Formula	Space group	System	Theory	Result
Mg<sub>3</sub>Hg<sub>2</sub>O<sub>5</sub>	I4/mmm, #139	-	LDA	density of states N(E) averaged over approximately E<sub>F</sub> ± 0.2 eV 0.089 states/eV per atom
Zr2PdBi3	P-4m2	on the lattice of Zr2PdSb3	r²SCAN	density of states N(E) averaged over approximately E<sub>F</sub> ± 0.2 eV 0.521 states/eV per atom
Zr<sub>2</sub>AlSi<sub>2</sub>	Immm, #71	-	r²SCAN+SOC	density of states N(E) averaged over approximately E<sub>F</sub> ± 0.2 eV 0.418 states/eV per atom
Mo5RuAgAl	Pmm2	-	PBEsol	density of states N(E) averaged over approximately E<sub>F</sub> ± 0.2 eV 0.630 states/eV per atom; G<sub>VRH</sub> 104.5 GPa; modulus of elasticity (Hill average) 274.6 GPa; Voigt-Reuss-Hill Poisson ratio ν<sub>VRH</sub> 0.313; longitudinal wave velocity of the polycrystalline aggregate 6.229 km/s; v<sub>t</sub> (polycrystal) 3.248 km/s
In5N2P2As	R3m	+0.8% biaxial strain in the (0001) plane	TASK	density of states N(E) averaged over approximately E<sub>F</sub> ± 0.2 eV 0.059 states/eV per atom
Ti<sub>2</sub>PtAu	P4/mmm, #123	on the lattice of Ti2PtPd	HSE06	density of states N(E) averaged over approximately E<sub>F</sub> ± 0.2 eV 0.527 states/eV per atom; spin polarization near the Fermi level 20.81 %; largest single-site spin moment (m<sub>max</sub>) 0.792 Bohr magnetons
BiSbAs2	R3m	+1% uniaxial strain along [1-100]	LDA	density of states N(E) averaged over approximately E<sub>F</sub> ± 0.2 eV 0.189 states/eV per atom; average Fermi velocity 4.957 10⁵ m/s; E<sub>strained</sub> − E<sub>unstrained</sub> 0.585 meV/atom; stress along the uniaxial loading direction (positive for tension) 0.741 GPa
Zr<sub>4</sub>Ge<sub>2</sub>CN	P-3m1, #164	-	PBEsol	density of states N(E) averaged over approximately E<sub>F</sub> ± 0.2 eV 0.364 states/eV per atom; G<sub>VRH</sub> 93.03 GPa; modulus of elasticity (Hill average) 234.4 GPa; stiffness matrix element C11 263.3 GPa; stiffness matrix element C12 99.64 GPa; stiffness matrix element C13 116.3 GPa
Mg2NiCu	Fm-3m	-	r²SCAN	density of states N(E) averaged over approximately E<sub>F</sub> ± 0.2 eV 0.409 states/eV per atom; average Fermi velocity 8.095 10⁵ m/s; G<sub>VRH</sub> 40.88 GPa; modulus of elasticity (Hill average) 106.2 GPa; stiffness matrix element C11 110.6 GPa; stiffness matrix element C12 76.56 GPa
Cr<sub>6</sub>PdPtN<sub>2</sub>	Fm-3m, #225	+2.25% shear strain between [001] and [110]	HSE12s	density of states N(E) averaged over approximately E<sub>F</sub> ± 0.2 eV 0.345 states/eV per atom; spin polarization near the Fermi level 17.97 %; largest single-site spin moment (m<sub>max</sub>) 2.998 Bohr magnetons
Hf<sub>2</sub>GaN	R3m, #160	at 10 GPa	SCAN	density of states N(E) averaged over approximately E<sub>F</sub> ± 0.2 eV 0.312 states/eV per atom; average Fermi velocity 5.631 10⁵ m/s
Mn<sub>2</sub>OSe	P3m1, #156	at 1 GPa	r²SCAN+SOC	density of states N(E) averaged over approximately E<sub>F</sub> ± 0.2 eV 0.100 states/eV per atom; largest single-site spin moment (m<sub>max</sub>) 4.556 Bohr magnetons; largest absolute orbital contribution to an atom's magnetic moment 0.011 Bohr magnetons